First-principles data

## K2ThI2Br4 in C2/m, #12
r2SCAN+D3(BJ) results
remark: doubtful: the cell and its end members may not have kept one structure
alloy formation enthalpy from the P-31m parent compounds K2ThI6 and K2ThBr6: 0.405 meV atom⁻¹

## K2ThI5Br in Cm
r2SCAN+D3(BJ) results
remark: doubtful: the cell and its end members may not have kept one structure
alloy formation enthalpy from the P-31m parent compounds K2ThI6 and K2ThBr6: 0.537 meV atom⁻¹